r2SCAN+rVV10 gives rhombohedral ordered Sn₀.₅Ge₁.₅O₃ (R3) an electron effective mass of 1.34 electron masses. r2SCAN+SOC gives cubic K₄AuCl₃ (Pm3̄m) (remark: doubtful) an electron effective mass of 0.77 electron masses. DFT (LDA) gives rhombohedral Li₄NCl (R3̄m) an electron effective mass of 0.41 electron masses. mBJ predicts that tetragonal CaMgSbH (P4/nmm) has an electron effective mass of 0.40 electron masses. DFT-r2SCAN predicts that orthorhombic RbKPdCl₄ (Pmmm) has an electron effective mass of 1.18 electron masses. DFT-PBEsol predicts that monoclinic SrZn₄S₅ (C2/m) has an electron effective mass of 0.42 electron masses. DFT-PBEsol predicts that Ca3ZnO4 (Pm) has an electron effective mass of 0.37 electron masses. DFT-r2SCAN gives rhombohedral ordered Cd₀.₆Mg₀.₄S₀.₂Se₀.₈ (R3m) an electron effective mass of 0.17 electron masses. DFT-PBEsol gives tetragonal NaMgBN₂ (I4̄m2) an electron effective mass of 0.46 electron masses. HISS predicts that CsTlK2I4 (P2/m) has an electron effective mass of 0.55 electron masses. r2SCAN+SOC gives Pd2Cl5F3 (Cm) an electron effective mass of 0.71 electron masses. DFT-r2SCAN predicts that trigonal ordered Mg₀.₂₅Cd₀.₅Hg₀.₂₅Se (P3m1) has an electron effective mass of 0.09 electron masses. TASK predicts that monoclinic Cs₂AgAuCd₂Se₄ (C2/m) has an electron effective mass of 0.42 electron masses. r2SCAN+D3(BJ)-ATM gives orthorhombic LaLu₃O₄F₄ (Imm2) an electron effective mass of 0.91 electron masses. DFT-HSE06 predicts that trigonal ordered CdS₀.₂₅Se₀.₂₅Te₀.₅ (P3m1) has an electron effective mass of 0.12 electron masses. DFT-PBEsol predicts that orthorhombic NbVO₅ (Ama2) has an electron effective mass of 0.77 electron masses. DFT (LDA) predicts that rhombohedral ordered In₀.₂Al₀.₈P₀.₆As₀.₄ (R3m) has an electron effective mass of 0.34 electron masses. DFT-PBEsol predicts that RbNaCdTe2 (I-4m2) has an electron effective mass of 0.14 electron masses. HLE17 gives monoclinic Cs₂SrCd₂S₄ (C2/m) an electron effective mass of 0.41 electron masses. mTASK predicts that tetragonal Bi₃O₄Br (P4/mmm) has an electron effective mass of 0.32 electron masses. TM predicts that InAlPSb (Pm) has an electron effective mass of 0.12 electron masses. DFT (LDA) gives tetragonal ordered Mg₀.₂Zn₀.₈S (I4̄m2) an electron effective mass of 0.18 electron masses. DFT-PBEsol predicts that monoclinic AuP₂ (P2₁/c) (remark: doubtful: the gap is so narrow that the bands may be inverted) has an electron effective mass of 0.16 electron masses. DFT-PBEsol gives cubic ZrRuFeSi (F4̄3m) (remark: doubtful: the gap is so narrow that the bands may be inverted) an electron effective mass of 0.54 electron masses.